Formula; Space group; System; Functional; Remark; Result
HfZrO4; Pc; Al on Zr's site next to F on O's site, polar orthorhombic phase, Hf and Zr in alternate (001) planes, charge -2, on the O site with 2 Zr at 2.04 to 2.16 Å and 1 Hf at 2.13 Å; r2SCAN; such values missed their lab check; "initial-state O 1s core-level binding energy shift relative to the pristine crystal for an atom 3.3 Å from the defect center -0.45 eV; initial-state O 1s core-level binding energy shift relative to the pristine crystal for an atom 3.4 Å from the defect center -0.20 eV; initial-state O 1s core-level binding energy shift relative to the pristine crystal for an atom 3.6 Å from the defect center -0.21 eV; initial-state O 1s core-level binding energy shift relative to the pristine crystal for an atom 3.7 Å from the defect center -0.06 eV"
α-quartz germanium dioxide; -; Y_Ge-V_O associate, defect charge of +1; r2SCAN; such values missed their lab check; "initial-state O 1s core-level binding energy shift relative to the pristine crystal for an atom 4.0 Å from the defect center 2.68 eV; initial-state O 1s core-level binding energy shift relative to the pristine crystal for an atom 4.7 Å from the defect center 0.90 eV; initial-state Ge 2p core-level binding energy shift relative to the pristine crystal for an atom 5.1 Å from the defect center 1.28 eV; initial-state Ge 2p core-level binding energy shift relative to the pristine crystal for an atom 5.3 Å from the defect center 1.29 eV; initial-state O 1s core-level binding energy shift relative to the pristine crystal for an atom 6.6 Å from the defect center 0.96 eV"
tetragonal SrTiO3; I4/mcm; Mg on Ti's site next to interstitial H, charge -1; r2SCAN; such values missed their lab check; "initial-state O 1s core-level binding energy shift relative to the pristine crystal for an atom 1.3 Å from the defect center 0.81 eV; initial-state O 1s core-level binding energy shift relative to the pristine crystal for an atom 1.7 Å from the defect center -0.17 eV; initial-state chemical shift of the O 1s binding energy with respect to the defect-free host, averaged over 2 atoms located 2.2 Å from the center of the defect -0.32 eV; initial-state O 1s core-level binding energy shift relative to the pristine crystal for an atom 2.6 Å from the defect center -0.36 eV; initial-state O 1s core-level binding energy shift relative to the pristine crystal for an atom 2.8 Å from the defect center -0.32 eV; initial-state O 1s core-level binding energy shift relative to the pristine crystal for an atom 3.3 Å from the defect center -0.04 eV"
baddeleyite-type hafnium oxide; -; Y_Hf-V_O associate, O site (3 × Hf, 2.04–2.14 Å), q = -1; r2SCAN; such values missed their lab check; "mean O 1s BE shift vs. defect-free bulk in the initial-state approximation (2 atoms 3.2 Å from the defect centre, lower-valued of 2 groups at this distance) -0.45 eV; initial-state chemical shift of the oxygen 1s binding energy, referenced to the perfect lattice, for the atom with the higher value of 2 distinct kinds lying 3.2 Å from the centre of the defect -0.10 eV; initial-state O 1s core-level binding energy shift relative to the pristine crystal for an atom 3.3 Å from the defect center -0.20 eV; initial-state O 1s core-level binding energy shift relative to the pristine crystal for an atom 3.4 Å from the defect center -0.06 eV; initial-state O 1s core-level binding energy shift relative to the pristine crystal for an atom 4.0 Å from the defect center -0.14 eV"
HfSiO₄ (hafnium silicate); I4₁/amd; Ti_Hf-V_Hf associate, defect charge of -2; r2SCAN; such values missed their lab check; "initial-state O 1s core-level binding energy shift relative to the pristine crystal for an atom 3.1 Å from the defect center -1.63 eV; initial-state O 1s core-level binding energy shift relative to the pristine crystal for an atom 3.2 Å from the defect center 2.06 eV; initial-state chemical shift of the O 1s binding energy with respect to the defect-free host, averaged over 2 atoms located 3.4 Å from the center of the defect -0.33 eV; initial-state O 1s core-level binding-energy shift relative to the perfect crystal (single atom 3.8 Å from the defect center, lower value of the 2 inequivalent sites at that distance) -1.47 eV; initial-state chemical shift of the oxygen 1s binding energy, referenced to the perfect lattice, for the atom with the higher value of 2 distinct kinds lying 3.8 Å from the centre of the defect -0.25 eV; initial-state O 1s core-level binding energy shift relative to the pristine crystal for an atom 4.0 Å from the defect center -1.92 eV"